DFT results

Crystal & Case & Functional & Remark & Result \\
\hline
substitutional As atom in the top layer of Mo(111) & - & r2SCAN+rVV10 on rescaled rev-vdW-DF2 geometries & the same calculation in rev-vdW-DF2 missed its lab check on pure metals & substitution energy of As for Mo (As referenced to gas-phase AsH3 minus 3/2 H2, Mo to solid Mo) -3.03 eV; impurity segregation energy, E(this site) − E(same site type 5.2 Å deep) -3.08 eV \\
adsorbate-free Ir (111) facet & intact adsorbed AlEt3, adsorption density 0.98 nm⁻² & r2SCAN on r2SCAN+rVV10 geometries & partly dissociated, with a bond stretched by over 18% & Φ (with adsorbate) 4.44 eV \\